Calculations on Sc₈CSe₃S₄ (space group R-3m, #166) with DFT (r2SCAN) yield an ωp of 3.02 eV, a square root of the mean-square Fermi velocity of 3.71 ×10⁵ m/s, a product of electrical resistivity ρ and carrier mean free path λ of 22.0 ×10⁻¹⁶ Ω m², a minimum plasma frequency of 2.96 eV, an ωp,max of 3.12 eV and a ρ0λ along the best axis of 20.7 ×10⁻¹⁶ Ω m².
With DFT (r2SCAN), we obtain for Rh₄B₃ (space group R-3m, #166) an ωp of 4.08 eV, a square root of the mean-square Fermi velocity of 3.95 ×10⁵ m/s, a product of electrical resistivity ρ and carrier mean free path λ of 13.4 ×10⁻¹⁶ Ω m², a minimum plasma frequency of 4.01 eV, an ωp,max of 4.20 eV and a ρ0λ along the best axis of 12.7 ×10⁻¹⁶ Ω m².
With DFT (r2SCAN), we obtain for GdNi₂P₂ (space group I4/mmm, #139) an ωp of 3.97 eV, a square root of the mean-square Fermi velocity of 5.16 ×10⁵ m/s, a product of electrical resistivity ρ and carrier mean free path λ of 16.6 ×10⁻¹⁶ Ω m², a minimum plasma frequency of 3.85 eV, an ωp,max of 4.21 eV and a ρ0λ along the best axis of 14.6 ×10⁻¹⁶ Ω m².
Calculations on La₂Pt₉In (space group Cmmm, #65) with DFT (r2SCAN) yield an ωp of 3.42 eV, a square root of the mean-square Fermi velocity of 4.06 ×10⁵ m/s, a product of electrical resistivity ρ and carrier mean free path λ of 18.4 ×10⁻¹⁶ Ω m², a minimum plasma frequency of 3.03 eV, an ωp,max of 3.59 eV and a ρ0λ along the best axis of 16.3 ×10⁻¹⁶ Ω m².
Calculations on Ba₂Au₄Sn₃Sb (space group P-4m2, #115) with DFT (r2SCAN) yield an ωp of 4.25 eV, a square root of the mean-square Fermi velocity of 6.77 ×10⁵ m/s, a product of electrical resistivity ρ and carrier mean free path λ of 19.5 ×10⁻¹⁶ Ω m², a minimum plasma frequency of 2.54 eV, an ωp,max of 4.89 eV and a ρ0λ along the best axis of 14.9 ×10⁻¹⁶ Ω m².
With DFT (r2SCAN), we obtain for Nb₅Ga₂Ge (space group I4/mcm, #140) an ωp of 2.95 eV, a square root of the mean-square Fermi velocity of 2.71 ×10⁵ m/s, a product of electrical resistivity ρ and carrier mean free path λ of 17.1 ×10⁻¹⁶ Ω m², a minimum plasma frequency of 2.33 eV, an ωp,max of 3.92 eV and a ρ0λ along the best axis of 10.8 ×10⁻¹⁶ Ω m².
Calculations on Ca₂RhPd (space group P4/mmm, #123) with DFT (r2SCAN) yield an ωp of 5.45 eV, a square root of the mean-square Fermi velocity of 8.38 ×10⁵ m/s, a product of electrical resistivity ρ and carrier mean free path λ of 14.3 ×10⁻¹⁶ Ω m², a minimum plasma frequency of 4.87 eV, an ωp,max of 5.71 eV and a ρ0λ along the best axis of 13.4 ×10⁻¹⁶ Ω m².
With DFT (r2SCAN), we obtain for Mo₂Co₃Ir₃ (space group Pm, #6) an ωp of 2.54 eV, a square root of the mean-square Fermi velocity of 2.43 ×10⁵ m/s, a product of electrical resistivity ρ and carrier mean free path λ of 21.3 ×10⁻¹⁶ Ω m², a minimum plasma frequency of 2.26 eV, an ωp,max of 2.96 eV and a ρ0λ along the best axis of 15.8 ×10⁻¹⁶ Ω m².
Calculations on CaPtP (space group I4₁md, #109) with DFT (r2SCAN) yield an ωp of 4.11 eV, a square root of the mean-square Fermi velocity of 6.44 ×10⁵ m/s, a product of electrical resistivity ρ and carrier mean free path λ of 19.1 ×10⁻¹⁶ Ω m², a minimum plasma frequency of 3.77 eV, an ωp,max of 4.27 eV and a ρ0λ along the best axis of 16.9 ×10⁻¹⁶ Ω m².
Calculations on Sr₃Ir₄Al₄ (space group I-43m, #217) with DFT (r2SCAN) yield an ωp of 2.52 eV, a square root of the mean-square Fermi velocity of 3.30 ×10⁵ m/s and a product of electrical resistivity ρ and carrier mean free path λ of 27.7 ×10⁻¹⁶ Ω m².
With DFT (r2SCAN), we obtain for TiMoIr₆ (space group P4/mmm, #123) an ωp of 5.31 eV, a square root of the mean-square Fermi velocity of 6.91 ×10⁵ m/s, a product of electrical resistivity ρ and carrier mean free path λ of 13.0 ×10⁻¹⁶ Ω m², a minimum plasma frequency of 5.28 eV, an ωp,max of 5.33 eV and a ρ0λ along the best axis of 12.9 ×10⁻¹⁶ Ω m².
Calculations on Ag4Zn4Ga (space group I4/mmm) with DFT (r2SCAN) yield an ωp of 7.82 eV, a square root of the mean-square Fermi velocity of 12.5 ×10⁵ m/s, a product of electrical resistivity ρ and carrier mean free path λ of 10.5 ×10⁻¹⁶ Ω m², a minimum plasma frequency of 7.23 eV, an ωp,max of 8.87 eV and a ρ0λ along the best axis of 8.41 ×10⁻¹⁶ Ω m².